DFT results

cyclo[CH2CH2CH2CH2CH2] adsorbed on Al/Ru-terminated RuAl(110) by r²SCAN+rVV10//rev-vdW-DF2 (remark: the same calculation in rev-vdW-DF2 missed its lab check; the slab's lower magnetic state isn't used) -> adsorption energy (negative if bound) -0.82 eV, formation energy (against CH4(g) and H2(g)) 3.11 eV
ZrCp(NMe2)3 adsorbed on a free monolayer of WS2, coverage 0.72 per nm², intact by RPBE-D3//r²SCAN+rVV10 (remark: not checked against measurements) -> adsorption energy (negative if bound) -0.87 eV
NO adsorbed on the Hf/N termination of HfN(100) by optB88-vdW//rev-vdW-DF2 (remark: the same calculation in rev-vdW-DF2 missed its lab check) -> adsorption energy (negative if bound) -3.13 eV, formation energy (against NH3(g), H2O(g) and H2(g)) 0.96 eV
CH3CHCH2 adsorbed on Si-terminated CoSi2(111) precovered with 16.1 Si per nm², 1.12 nm² cell by optB88-vdW//rev-vdW-DF2 (remark: the same calculation in rev-vdW-DF2 missed its lab check on clean surfaces) -> adsorption energy (negative if bound) -1.25 eV, change in adsorption energy from the clean surface (positive if weaker) -0.72 eV
W(NtBu)2(NMe2)2 adsorbed on 4H-SiC(0001), with one H on each top Si atom, molecularly adsorbed at 0.64 per nm² by r²SCAN+rVV10 (remark: not checked against measurements) -> adsorption energy (negative if bound) -0.63 eV
ScCp2Cl adsorbed on Al/Sc-terminated Al3Sc(111) precovered with 6.9 CH3 per nm², cell cross-section 2.03 nm^2 by optB88-vdW//rev-vdW-DF2 (remark: the same calculation in rev-vdW-DF2 missed its lab check on clean surfaces) -> adsorption energy (negative if bound) -1.00 eV
BH3 on Pt(111) by RPBE//rev-vdW-DF2 (remark: the same calculation in rev-vdW-DF2 missed its lab check) -> adsorption energy (negative if bound) -1.69 eV
CH3 adsorbed on Rh(211) already carrying 5.6 Cl adatoms per square nanometre, cell cross-section 1.07 nm^2 by optB88-vdW//rev-vdW-DF2 (remark: the same calculation in rev-vdW-DF2 missed its lab check on clean surfaces) -> adsorption energy (negative if bound) -1.91 eV, change in adsorption energy from the clean surface (positive if weaker) 0.44 eV
MoO2Cl2 on the monoclinic ZrO2(-111) facet, hydroxylated with 2.3 terminal and 2.3 bridging OH per nm² and carrying 2.3 H2O per nm², molecularly adsorbed at 0.75 per nm² by r²SCAN+rVV10 (remark: not checked against measurements; a bond of the surface opens) -> adsorption energy (negative if bound) -2.32 eV
Al(C2H5)3 adsorbed on Al-terminated γ-TiAl(110) precovered with 3.7 N(CH3)2 per nm², cell cross-section 1.37 nm^2 by optB88-vdW//rev-vdW-DF2 (remark: the same calculation in rev-vdW-DF2 missed its lab check on clean surfaces; it may split as it lands) -> adsorption energy (negative if bound) -0.86 eV
adsorbed SiH3CH3 on the Si-terminated tetragonal-phase WSi2(112) slab with a preadsorbed CH3 coverage of 4.8 nm⁻², cell cross-section 1.24 nm^2 by optB88-vdW//rev-vdW-DF2 (remark: the same calculation in rev-vdW-DF2 missed its lab check on clean surfaces) -> adsorption energy (negative if bound) -0.31 eV, change in adsorption energy from the clean surface (positive if weaker) 0.07 eV
PF3 adsorbed on the Al-terminated Ni2Al3(10-11) surface by RPBE//rev-vdW-DF2 (remark: the same calculation in rev-vdW-DF2 missed its lab check; an adsorbate has partly split; some starts fell apart, so it may be short-lived) -> adsorption energy (negative if bound) -1.19 eV, formation energy (against HF(g), PH3(g) and H2(g)) -2.21 eV